DFT results

[r2SCAN+rVV10] rock-salt YSb (Fm-3m): highest phonon frequency ω_max = 193 cm-1, mean phonon frequency = 127 cm-1, equivalent Debye temperature for the first phonon frequency moment = 243 K, largest frequency gap in the phonon band structure = 0 cm-1, zero-point energy (ZPE) = 23.6 meV atom⁻¹, mass-specific isochoric heat capacity at 298 K = 0.229 J g⁻¹ K⁻¹